RPBE//rev-vdW-DF2 predicts that the reaction Al(CH3CH(CH2)CH3)F* → Al(CH3CH(CH2)CH3)* + F* on Al-terminated Al3Ti(110) (remark: this method puts whole depositions too far uphill) has a reaction energy with each species adsorbed separately of 0.39 eV.
optB88-vdW//rev-vdW-DF2 predicts that the reaction Al(CH3)2(Cp)* → Al(CH3)(Cp)* + CH3* on Al-terminated RuAl(100) (remark: this method puts whole depositions too far uphill) has a reaction energy with each species adsorbed separately of 0.14 eV.
rev-vdW-DF2 predicts that the reaction MoO2(C2H5)Br* → MoO2Br* + C2H5* on Mo(110) (remark: this method puts whole depositions too far uphill) has a reaction energy with each species adsorbed separately of -0.23 eV.
rev-vdW-DF2 predicts that the conversion of adsorbed Mo(NH)Br2 to adsorbed Mo(HBr)NBr on Mo/N-terminated β-Mo2N(001) (remark: this method puts whole depositions too far uphill) has a reaction energy with each species adsorbed separately of 1.75 eV.
rev-vdW-DF2 gives OH* → H* + O* on Al-terminated Al3Ta(110) (remark: not checked against measurements) a reaction energy with each species adsorbed separately of -0.03 eV.
RPBE//rev-vdW-DF2 gives the reaction of adsorbed WCl5 with adsorbed SiH3 to form adsorbed WCl4 and SiH3Cl on W(110) (remark: this method puts whole depositions too far uphill) a reaction energy with each species adsorbed separately of -0.19 eV.
optB88-vdW//rev-vdW-DF2 gives the reaction Rh(MeCp)(chd)* → Rh(cyclo[C(CH2)CHCHCHCH])(chd)* + H* on Rh(111) (chd: 1,3-cyclohexadiene) (remark: this method puts whole depositions too far uphill) a reaction energy with each species adsorbed separately of -2.16 eV.
rev-vdW-DF2 gives the reaction Al(acac)(CH3)* → Al(acac)* + CH3* on Ru(0001) (acac: acetylacetonate) (remark: this method puts whole depositions too far uphill) a reaction energy with each species adsorbed separately of 0.16 eV.
rev-vdW-DF2//r2SCAN+rVV10 predicts that the reaction C4H12NOSi* + H2 → C4H13NOSi + H* at a full inhibitor layer of bis(dimethylamino)dimethylsilane (bound by SiMe2(NMe2)2 + H* → SiC4H12N* + C2H7N; 2.3 per nm²) on hydroxylated m-ZrO2(-111) with 4.5 bridging OH/nm² (supercell area of 1.33 nm²) (remark: r2SCAN+rVV10 missed its lab check on layers' densities and losses) has an energy change of reaction from isolated reactants to adsorbed products of 1.46 eV.
rev-vdW-DF2//r2SCAN+rVV10 predicts that the reaction H2O(g) → OH* + H* (dissociative adsorption) at two neighbouring rebonded atoms at a step's foot (bare Si and bare Si) on rebonded SB steps on clean Si(001)-(2×1) (surface supercell of 4.73 nm²) (remark: not checked against measurements; a structure isn't fully relaxed; its electronic state is in doubt; the steps were kept buckled, though a level form with spins is lower in some methods) has an E(product) − E(separated reactants) of -2.55 eV.
r2SCAN+rVV10//rev-vdW-DF2 predicts that the surface reaction hfac(ads) → CF3C(O)CC(CF3)O(ads) + H(ads) on Ir(111) (hfac: hexafluoroacetylacetonate) (remark: not checked against measurements) has a reaction energy with each species adsorbed separately of -0.07 eV.
optB88-vdW//rev-vdW-DF2 predicts that the reaction Ta(HN(CH3)2)(N(CH3)2)2(NH2)* → Ta(N(CH3)2)2(NH2)* + HN(CH3)2* on N-terminated ε-TaN(10-11) (remark: this method puts whole depositions too far uphill) has a reaction energy with each species adsorbed separately of -1.06 eV.
optB88-vdW//rev-vdW-DF2 predicts that the reaction C2H5* → C2H4* + H* on Si-terminated NiSi2(111) (remark: not checked against measurements) has a reaction energy with each species adsorbed separately of 0.54 eV.
ωB97M-V//r2SCAN+rVV10 gives the reaction O-H* + B2H6 → O-B2H5* + H2 (first ligand exchange) on hydroxylated (101) surface of α-cristobalite SiO2, 4.9 OH nm⁻², all single silanols (surface supercell of 1.63 nm²) (remark: not checked against measurements; other bonds change too) an energy change on going from the separated reactants to the separated products of -0.08 eV, a reaction energy ΔE, separated reactants → adsorbed products (before desorption) of -0.02 eV and a desorption energy of the volatile product of -0.06 eV.
optB88-vdW//rev-vdW-DF2 gives the reaction NH3* + O* → NH2* + OH* on Cu(111) (remark: not checked against measurements) a reaction energy with each species adsorbed separately of -0.01 eV.
r2SCAN+rVV10//rev-vdW-DF2 predicts that the process Al(acac)Cl_ad → AlCl_ad + acac_ad on Al3Sc(111) (mixed Al/Sc termination) (acac: acetylacetonate) (remark: this method puts whole depositions too far uphill) has a reaction energy with each species adsorbed separately of 0.08 eV.